## CsCl-type FeCo
MEAM (force field) results
enthalpy of mixing ΔH_mix with respect to pure Im-3m iron and Im-3m cobalt: -68.51 meV atom⁻¹